Computed values

formula  symmetry  case  observed  functional  remark  result
AgZn2GaSe2S2  Cm  -  -  perturbation theory (r2SCAN)  -  ε_∞ (AMSET input) 6.6
SrCu₂Sb₂  P4/nmm  (100) slab  -  r2SCAN+rVV10  -  vacuum work function 4.13 eV
La4GeP2  I-42d  -  -  r2SCAN+rVV10  -  net magnetic moment μ 0.00 Bohr magnetons per atom
CsPN₂  C2/c  -  -  Boltzmann equation in r2SCAN  -  proportion of κ_L due to wave-like phonon tunnelling at 300 K (Boltzmann equation, r2SCAN) 1.21 %; max/min LTC anisotropy at 300 K (DFT-r2SCAN + BTE) 57.05; smallest eigenvalue of the κ_L tensor at 300 K (r2SCAN-BTE) 0.84 W/m·K; mean phonon Γ/ω at 300 K (r2SCAN BTE) 3.23 %; direction-averaged lattice contribution to the thermal conductivity at 300 K from Boltzmann transport theory at the r2SCAN level 16.54 W/m·K
melilite-type Na₂LiBe₂F₇  -  (001) slab  -  r2SCAN+rVV10  -  surface energy σ 0.53 J m-2
LiCaAlN₂  P2₁/c  -  -  r2SCANh  -  high-frequency relative permittivity 4.60; min ω_opt(Γ) 138 cm⁻¹; max. Gamma-point phonon frequency (incl. LO/TO splitting) 787 cm⁻¹
ordered CdTe₀.₈Se₀.₂  P3m1  -  -  r²SCAN  -  r2SCAN high-frequency relative permittivity 7.20
yttrium orthoborate  Cmcm  -  -  HSE06  -  calculated energy band gap 7.08 eV
chalcopyrite CGSe  -  (111) slab  -  r²SCAN  may be polar  surface energy σ 0.59 J m-2
Re7B3  P63mc  -  -  r2SCAN, with independent particles  -  imaginary part of the film's refractive index at 365 nm 3.01; index of refraction of the film at 365 nm 3.34
MgB4  Pnma  -  -  r²SCAN  -  r2SCAN Boltzmann-transport lattice thermal conductivity κ_l along the best-conducting direction at 300 K 16.83 W/m·K
chalcopyrite LiInSe2  I-42d  -  -  r2SCAN with independent particles and HSE06's gap, where absorption reaches 1 per μm  -  threshold energy hν for an absorption coefficient of 1 per micron 2.65 eV
BaYCuTe₃  Cmcm  -  -  HSE06  -  net magnetic moment μ 0.00 Bohr magnetons per atom
Tl₂Ti₂O₅  C2/m  -  -  BSE on r2SCAN  -  O K-edge linear dichroism 3.23 Mb; BSE core-exciton binding energy of the first O K-edge peak 0.6 eV
chromium oxytrifluoride  P4₁  -  -  r2SCAN+U  -  highest zone-centre vibrational wavenumber excluding the longitudinal-optical (LO) shift 1088 cm⁻¹; relative contribution of the strongest band to the total infrared intensity 27 %; I_IR of the most intense line 484 km/mol per formula unit; volume-normalized sum of all IR mode intensities 30.05 km/mol per Å³; wavenumber of the most intense infrared absorption band 617 cm⁻¹
BaLaMgRuO₆  Cm  (121) slab  -  r²SCAN  may be polar  surface energy σ 1.34 J m-2
Cs₂PdBi₂  Cmcm  -  -  HSE06  -  calculated energy band gap 1.02 eV
ScTeS  Cmcm  -  -  r2SCAN+rVV10  -  formation energy from the elements -1.54 eV/atom
Ca₃Pt₃Al  Cmcm  -  -  r²SCAN  -  formation energy from the elements -1.03 eV/atom
MgZrN2  I41/amd  -  -  rev-vdW-DF2  -  calculated energy band gap 0.60 eV
barium yttrium oxide  Pnma  (001) slab  -  r²SCAN  -  ionization potential (IP) 4.89 eV
BaSn₂S₃  P2₁/m  (012) slab  -  r2SCAN+rVV10  -  surface energy σ 0.45 J m-2
chalcopyrite copper aluminium disulphide  -  -  density = 3.47 g/cm³ (chalcopyrite)  r2SCAN+rVV10  -  mass per unit volume 3.54 g/cm3; energy relative to the most stable decomposition products -54 meV per atom; cohesion energy 4.47 eV/atom
Zr₅In₃C  P6₃/mcm  (11-22) slab  -  r²SCAN  -  vacuum work function 3.68 eV